Calculated properties

With HSE06, we obtain for a substitutional cadmium impurity at the silicon site in zinc-blende GeSi in F-43m, cubic (an ordered alloy, charge 0, spin 1, about C3v symmetry, nucleus: Si with 4 Ge at 2.36 to 2.41 Å, 2.36 Å from the atom with the most spin, mean of 3 alike) (remark: the ground state is unsure; probably depends on the cell's size; the isotropic part lacks core polarization) a weakest principal silicon-29 hyperfine coupling of 2.56 MHz, a middle principal silicon-29 HFC value by magnitude of 4.17 MHz and a largest-magnitude principal value of the ²⁹Si hyperfine tensor of 5.14 MHz.
Calculations on a substitutional chlorine impurity at the carbon site next to a substitutional phosphorus impurity at the silicon site in 4H-silicon carbide (4H polytype, charge +1, spin 1/2, on the hexagonal site of C and the hexagonal site of Si, about Cs symmetry, nucleus: Cl with 3 Si at 2.20 to 2.46 Å, part of the defect, 2.46 Å from the atom with the most spin) with DD-PBE0 on HSE06 geometries (remark: the isotropic part lacks core polarization) yield an a_iso(³⁵Cl) of 71.6 MHz and an axial part b of the chlorine-35 hyperfine interaction (where A∥ = a + 2b) of 2.23 MHz.
With harmonic transition-state theory on optB88-vdW//rev-vdW-DF2, we obtain for SiH3CH3* dissociation to SiH2CH3* + H* on the (111) face of Si-terminated CoSi2 carrying 3.6 CO per nm² (in-plane cell area 1.12 nm²) (remark: the same calculation in rev-vdW-DF2 missed its lab check on clean surfaces' barriers) a lg(k_fwd/s⁻¹) at 200 °C of 5.5, a lg(k_fwd/s⁻¹) at 300 °C of 6.7, a lg(k_fwd/s⁻¹) at 400 °C of 7.5 and a log10 of the reverse reaction rate per site in s⁻¹ at unit coverages and 300 °C of 5.7.
Calculations on selenium vacancies in zinc-blende ZnSe in F-43m, cubic (q = +2) with r²SCAN (remark: a lower structure may have been missed; this charge state may not be the stable one) yield a distance of the 4 nearest-neighbour Zn atoms from the vacant lattice site of 3.07 Å.
Calculations on the band of the scissor of CH2 bonded to two C (mixed with the antisymmetric deformation of CH3 bonded to C; one mode per cell) at the reacting site after the step O-H* + Si(nPr)Cl3 → O-Si(nPr)Cl2* + HCl on hydroxylated monoclinic HfO2(-111), with 2.3 terminal OH and 2.3 bridging OH per nm² (1.3 nm² cell) with r2SCAN+rVV10 (remark: not checked against measurements; the product may have lower forms) yield a per-cell infrared absorption intensity for light polarized normal to the surface of 0.2 km/mol.
With rev-vdW-DF2, we obtain for an ordered monolayer of the thiol C7H8S (R-SH → RS* + ½ H2, R = benzyl) on bare Ta(110) substrate (remark: not checked against measurements; a small difference, which magnifies errors; at one density or more, a packing with broken molecules is lower, so the layer may not last; at one density or more, a ring has leant over, and binds through its carbons) a ΔE_rxn per additional molecule for a coverage change from 3.72 to 4.35 nm⁻² (exothermic if negative) of -0.4 eV.
Calculations on an ordered monolayer of the phosphonic acid C7H9O3P (R-PO(OH)2 → RPO3H* + H*, R = benzyl, H* on a surface anion) on bare monoclinic ZrO2(-111) (4.51 molecules per nm², 2 per cell) with BEEF-vdW on rev-vdW-DF2 geometries (remark: not checked against measurements; a proton has passed between the heads, so the equation gives their average form) yield a per-molecule reaction energy ΔEr (from the uncoated surface and gaseous reactant, ΔEr < 0 favorable) of -2.08 eV.
Calculations on intergranular nitrogen diffusion along the Σ3(111)[1-10] symmetrical tilt boundary in fcc copper with PBEsol (remark: the same calculation in r2SCAN missed its lab check) yield an activation energy for migration of interstitial N along [1-10] of 1.10 eV and an activation energy for migration of interstitial N along [11-2] of 1.10 eV.
With ωB97X-D3(BJ), we obtain for the precursor complex in the gas-phase ligand metathesis of HfF4 with SiH(CH3)3 giving HfHF3 and SiF(CH3)3 (singlet spin state) a Si-F bond distance (bond that forms during the reaction) of 3.20 Å and a MBO(Si–F) for the bond formed during the reaction of 0.00.
Calculations on the reaction CH4* → CH3* + H* on Si-terminated MnP-type RhSi(011) (axes b < a < c) precovered with 8.8 CH3 per nm² (in-plane cell area 1.58 nm²) with r2SCAN+rVV10//rev-vdW-DF2 (remark: the same calculation in rev-vdW-DF2 missed its lab check on clean surfaces' barriers; the layer has a lower arrangement that the search missed; the barrier may be too high, as the path starts above the reactants' lowest state; counts from the reactant's rearranged layer; the top may be too high, as its layer is in a higher form than the reactant's; the search may have missed a lower arrangement of the layer; the barrier may be too low, as DFT didn't follow the whole path) yield a saddle-point energy with respect to the gaseous reactant of 1.86 eV and a change in transition-state energy from the clean surface, with both energies relative to the gas of 0.91 eV.
With rev-vdW-DF2, we obtain for SiCl4* → SiCl3* + Cl* on the Ni-terminated (100) surface of δ-Ni2Si (b < a < c setting) with 2.9 PF3/nm² preadsorbed (in-plane cell area 1.05 nm²) (remark: not checked against measurements) an energy of reaction with all species adsorbed separately of -1.22 eV.
Calculations on oxygen interstitial close to the amorphous HfO2/amorphous In3GaZn2O8 interface (1.0 Å into amorphous HfO2 from interface 1, bonded to 2 Hf + 1 O + 1 Zn at charge +2 and to 1 Hf + 1 In + 1 Zn at charge -2) with HSE06 (remark: one site in one model; this method missed its lab check; includes rebonding) yield a 1D configuration coordinate offset ΔQ, charge states 0/-2 of 14.6 amu^½ Å.
With LAK on r2SCAN geometries, we obtain for an In atom (bonded to 5 O at 2.06 to 2.33 Å) in amorphous In-Zn oxide (In:Zn = 1:1) (defect-free, quenched sample 7) (remark: such values missed their lab check, which had only other elements; a learned potential made the glass; the sign means little, as η is near 1) a ¹¹⁵In nuclear quadrupole coupling constant (C_Q) of -164 MHz.
With r2SCAN+rVV10, we obtain for HNMe2 adsorbed on bare amorphous Al2O3 (coverage 0.90 per nm², intact) (remark: one small patch, and a learned potential made the glass) a shortest bond from adsorbate N to surface Al of 1.99 Å, a maximum change in C–N bond length upon adsorption of 0.027 Å and a maximum change in C–H bond length upon adsorption of -0.010 Å.
With harmonic transition-state theory on r2SCAN+rVV10//rev-vdW-DF2, we obtain for the reaction AlH3(N(CH3)3)* → AlH2(N(CH3)3)* + H* on Ru(0001) precovered with 2.5 acac per nm² (1.59 nm² cell, acac: acetylacetonate) (remark: the same calculation in rev-vdW-DF2 missed its lab check on clean surfaces' barriers; may be too fast, as any rise to the separated fragments isn't counted) a lg(k_fwd/s⁻¹) at 200 °C of 10.8, a lg(k_fwd/s⁻¹) at 300 °C of 11.3, a lg(k_fwd/s⁻¹) at 400 °C of 11.7 and a common logarithm of the reaction probability per surface collision from the gas phase at 300 °C, layer blocking not included of 0.0.
Calculations on ZrO2 (Pca2₁) doped with Ce at 12.5% of the cation sublattice (εxx = εyy = 0% referred to the polar phase's (001) plane, this phase's own lowest-energy orientation, one SQS realization, Zr28Ce4O64) with r2SCAN+rVV10 yield an average QTAIM atomic charge of Ce of 2.41 e, an average QTAIM atomic charge of Zr of 2.69 e and an average QTAIM atomic charge of O of -1.33 e.
With CCSD(T)//ωB97X-D3(BJ), we obtain for the protonolysis reaction WBr5(g) + HCl(g) → WBr4Cl(g) + HBr(g) (remark: the same calculation in ωB97M-V missed its lab check on transition metals' reaction enthalpies; strong spin-orbit coupling is left out) a ΔrH(298 K) of 4.0 kJ/mol.
With HSE06 on r2SCAN geometries, we obtain for an O atom (neighbours Zn at 2.04 Å (which has 5 O), Zn at 2.07 Å (4 O), In at 2.08 Å (5 O), Zn at 2.15 Å (4 O); 2.41 Å from the defect) at an O vacancy (charge +2; the missing O was bonded to 1 In and 3 Zn; nearest metals Zn at 2.2 Å, Zn at 2.2 Å, Zn at 2.3 Å, In at 2.4 Å and Zn at 3.0 Å) in amorphous oxide with a metal composition of In:Ga:Zn = 1:3:6 (remark: such values missed their lab check; a learned potential made the glass; includes a lasting rearrangement of the glass) a C_Q(¹⁷O) of -2.49 MHz and a ηQ of 0.44.
Calculations on the V_N–O complex in Nb2N (diniobium nitride) in P-31m, trigonal (minimum-energy N site, O bound to 6 Nb, vacancy formation energy included, O precursor H2O liberating H2, N referenced to the pure element) with RPBE on rescaled r2SCAN geometries (remark: not checked against measurements) yield a dissolution energy neglecting zero-point vibrations of 1.77 eV and a solution energy with zero-point vibrational energy (ZPVE) evaluated at the r2SCAN level of 1.56 eV.
Calculations on a substitutional technetium impurity at the silicon site in β-silicon nitride in P63/m, hexagonal (charge 0, spin 1/2, about Cs symmetry, nucleus: Si with 4 N at 1.71 to 1.75 Å, 3.27 Å from the atom with the most spin, mean of 2 alike) with HSE06 (remark: the isotropic part lacks core polarization) yield a ²⁹Si Fermi contact term of -23.0 MHz and a ²⁹Si anisotropic hyperfine parameter b (with A∥ = a + 2b) of -1.72 MHz.
With PBEsol, we obtain for Cr at the [001] Σ13 (510) symmetric tilt grain boundary in bcc Mo (one solute per 0.76 nm² of boundary area) (remark: the same calculation in r2SCAN missed its lab check) an energy change on moving the solute from a substitutional site in bulk Mo to the most stable segregation site of -0.47 eV.
Calculations on a freestanding (001)-oriented monoclinic Hf0.5Zr0.5O2 (P21/c) thin film with a thickness of 6 cation layers (Hf planes alternating with Zr planes, HF coverage: 2 per 27 Å² cell on each face) with r2SCAN+rVV10 (remark: not checked against measurements; sensitive to the arrangement of H; the k-mesh can miss a band edge) yield an ionisation potential referenced to the lower of the two faces' vacuum levels of 7.51 eV and an electron affinity Eea of the termination with the lower vacuum energy of 3.13 eV.
Calculations on bond cleavage in N2H4* to yield NH2NH* and H* on Rh(211) with an acetylacetonate adlayer of 1.7 ligands nm⁻² (1.78 nm² cell, acac: acetylacetonate) with harmonic transition-state theory on RPBE//rev-vdW-DF2 (remark: any barrier to entering the layer is left out) yield a common logarithm of the reaction probability per surface collision from the gas phase at 300 °C, layer blocking not included of -3.9.
Calculations on the gas-phase dissociative ionization e⁻ + InCl2(hmds) → InCl(hmds) + Cl⁺ + 2 e⁻ (hmds: bis(trimethylsilyl)amido) with PBE0-D3(BJ)//ωB97X-D3(BJ) (remark: not checked against measurements) yield a thermodynamic threshold energy at 0 K of 16.80 eV.